freestanding (100)-oriented Hf0.5Zr0.5O2 thin film 6 cation layers thick, cut from the ferroelectric orthorhombic Pca2_1 phase, c-axis polarization, alternating hafnium and zirconium planes, H2O uptake of 2 per 26 Å² per side by r2SCAN+rVV10 (remark: not checked against measurements) => average bond length in cation layer 1 from the positive polar surface 2.135 Å, average bond length in cation layer 2 from the positive polar surface 2.137 Å, average bond length in cation layer 3 from the positive polar surface 2.139 Å, average bond length in cation layer 4 from the positive polar surface 2.140 Å, average bond length in cation layer 5 from the positive polar surface 2.141 Å, average bond length in cation layer 6 from the positive polar surface 2.143 Å